compound, symmetry, case, functional, "optimized spacing between layers 1 and 2, counted from the top surface [angstrom]", "optimized spacing between layers 2 and 3, counted from the top surface [angstrom]", "optimized spacing between layers 3 and 4, counted from the top surface [angstrom]"
Re, P6₃/mmc, "free-standing 1.9 nm thick (10-11) film, atomic layers: 18, termination: Re (both surfaces), as-cut outer layer spacing: 0.35 Å", r²SCAN, 0.313, 1.731, 0.277